compound	space group	system	method	strain-induced change in total energy [meV per atom]	mean in-plane stress σ_∥ (positive = tensile) [GPa]
RbLiZnS2	C2/c	+1.5% biaxial strain in the (100) plane	DFT-r2SCAN	1.924	0.907